DFT results

SG4 gives trigonal TlNO2 (No. 152) ((0001) in-plane biaxial strain of -1.2%) a conduction-band effective mass of 0.99 m_e.